compound, space group, case, method, remark, total magnetic moment per cell [μ_B], max. atomic spin moment m_s [μ_B]
Mo5S7SeTe2, -, "I substituting for Te (site 2 of 2) in a sheet, 25% I", r2SCAN, -, 1, 0.418
K2AuBi, Cmcm, "Ge substituting for Bi, 1 in 8", PBEsol, -, 1, 0.183
trigonal NiPdSr6, "P-31c, No. 163", "neutral vacancy on the strontium sublattice (VSr), 32-atom cell", PBEsol, doubtful, 0.315, 0.006
In4Al2P3As3, P3m1, "Fe substituting for Al (site 1 of 2), 1 in 8", r2SCAN, -, 5, 3.690